{"compound": "Cu", "space_group": "Fm-3m, no. 225", "system": "freestanding (110) thin film (t = 0.76 nm), 6 atomic layers thick, top surface covered by an ordered nitrogen overlayer at 5.5 atoms nm⁻²", "method": "r2SCAN meta-GGA", "remark": "the adsorbed layer is unstable against desorbing as molecules", "z(N) − z(highest film atom) [Å]": 0.26, "shortest N(ads)–Cu interatomic distance [Å]": 1.85}
{"compound": "CoSi₂", "space_group": "Fm-3m, no. 225", "system": "freestanding (111) thin film (t = 1.23 nm), 12 atomic planes, both surfaces ending in Si 0.77 Å above the adjacent Co plane as cut, ordered N overlayer adsorbed on the upper surface at a coverage of 8.2 atoms nm⁻²", "method": "r2SCAN meta-GGA", "remark": "the adsorbed layer is unstable against desorbing as molecules", "z(N) − z(highest film atom) [Å]": 0.49, "shortest N(ads)–Si interatomic distance [Å]": 1.74, "shortest N(ads)–Co interatomic distance [Å]": 1.91}
{"compound": "Al₂Cu", "space_group": "I4/mcm, no. 140", "system": "freestanding (110) thin film (t = 0.57 nm), ordered nitrogen adsorption at 4.9 atoms/nm² on the upper face of a slab of 5 atomic planes, each side ending in Al initially 1.35 Å from the Al plane beneath", "method": "r2SCAN meta-GGA", "z(N) − z(highest film atom) [Å]": 0.050, "shortest N(ads)–Al interatomic distance [Å]": 1.81}
{"compound": "CoAl", "space_group": "Pm-3m", "system": "free-standing 0.8 nm thick (110) film, 4 atomic layers, with 8.9 N atoms/nm² adsorbed in an ordered layer on the top face", "method": "DFT (PBEsol)", "remark": "the adsorbed layer is unstable against desorbing as molecules", "z(N) − z(highest film atom) [Å]": 0.87, "shortest N(ads)–Co interatomic distance [Å]": 1.79, "shortest N(ads)–Al interatomic distance [Å]": 1.89}